Q: What does PBE0-D3(BJ)/SMD//B3LYP-D4 with no outer waters give for the aqueous-phase conversion of [Ga(H$_{2}$O)$_{6}$]³⁺ to [Ga(C$_{5}$H$_{10}$NO$_{2}$S)(H$_{2}$O)$_{4}$]²⁺ by uptake of C$_{5}$H$_{10}$NO$_{2}$S⁻ and loss of 2 H$_{2}$O (ligand, in any protonation state: L-methioninate) (remark: the same calculation in ωB97M-V/SMD missed its lab check; the method's mean absolute error on like measurements is 10.0 log units)?
A: The log₁₀ K$_{bind}$ (25 °C) is 23.8.

Task: estimate the HISS result for interstitial O in amorphous InGaZnO4 (cooled at 270 K/ps) (at a site where it rests at charge 0 as a peroxide ion, with O bonded to In at 2.15 Å, In at 2.21 Å, Zn at 2.36 Å, and O bonded to Zn at 1.99 Å, Zn at 2.12 Å, Fermi level at the conduction band minimum, against ½O2) (remark: a learned potential made the glass; not checked against measurements, and a related check on crystals missed; one site in one model).
Answer: formation energy of the defect in the 0 charge state 0.76 eV and formation energy of the defect in the -2 charge state -1.76 eV

Q: What does DFT-r2SCAN give for iron interstitial migration in Ni$_{2}$Si (No. 62) (c > a > b)?
A: The Bader charge on Fe at the saddle point is -0.23 e, the μ(Fe) at the transition state is 2.03 Bohr magnetons, the V$_{rel}$ (saddle point) is 20.4 Å^3, the shortest Fe-Si interatomic distance at the saddle point is 2.12 angstrom and the shortest Fe-Ni interatomic distance at the saddle point is 2.15 angstrom.

Task: estimate the r2SCAN on r2SCAN+rVV10 geometries result for a free-standing (111) film of 5 cation layers cut from rhombohedral (R3) HfO2 (indexed on a 5.1 × 5.1 × 5.1 Å cell, with 2 × (O replaced by NH) on each face per 44 Å² cell, faces named by its polarization as cut) (remark: not checked against measurements; the film left that phase as it relaxed, and what it became depends on the search).
Answer: surface excess energy per unit area, averaged over the top and bottom surfaces and referenced to the crystal and free NH$_{3}$ and H$_{2}$O at 0 K 1.793 J/m² and energy above the monoclinic bulk (space group P21/c), with NH$_{3}$ and H$_{2}$O referenced to the free molecules at 0 K 696.7 meV per cation

Q: What does LAK ΔSCF on r2SCAN geometries give for the nearest metal to an H on metal at an O vacancy holding two H (charge +2) in a-InZnO (In:Zn = 1:2) (remark: not checked against measurements; a learned potential made the glass; without the cell's charged background, about 0.2 eV higher per unit of positive charge)?
A: The mean shift in Zn 2p core-electron binding energy (ΔCEBE) across 6 sites where the atom is zinc, measured from that element's average in the defect-free film is 0.44 eV, the minimum Zn 2p core-level binding-energy shift over 6 Zn sites (relative to the Zn mean in the defect-free film) is 0.32 eV and the Zn 2p core-level binding energy shift relative to the Zn average in the defect-free film (maximum over 6 sites where the atom is Zn) is 0.64 eV.

Task: estimate the HISS result for a nearest-neighbor $\mathrm{V_{O}}$–$\mathrm{Al_{Ga}}$ pair in beta-Ga$_{2}$O$_{3}$ (3 Ga around the O site (mean 1.91 Å) and 6 O around the Ga site (mean 2.00 Å), M = 1 μ_B for charge +1, 0 μ_B for charge 0, charge 0 in its metastable form) (remark: one charge is never the lowest (negative U); the pair isn't bound at some charges; such values missed their lab check).
Answer: energy released on relaxing charge state +1 from the equilibrium geometry of charge state 0 to its own 2.19 eV and energy released on relaxing charge state 0 from the equilibrium geometry of charge state +1 to its own 1.49 eV

Q: What does rev-vdW-DF2 give for an ordered monolayer of the phosphonic acid C6H6F9O3P (R-PO(OH)2 → RPO3H* + ½ H2, R = 1H,1H,2H,2H-perfluorohexyl) on clean Ta(110) (molecular coverage 2.61 nm⁻², 1 per periodic cell) (remark: this kind of calculation missed its lab check; such changes were mostly too negative)?
A: The work function change upon coating is -0.92 eV.

Task: estimate the HSE06+D3(BJ)//r2SCAN+rVV10 result for Fe_6 cluster on the clean AlN(10-10) surface (no reaction with the surface) (remark: the same calculation in r2SCAN+rVV10 missed its lab check; a larger cell may hold a lower, longer shape; the program warned about an electronic state; the flat form isn't level).
Answer: flat-lying to heaped or upright conversion energy 0.15 eV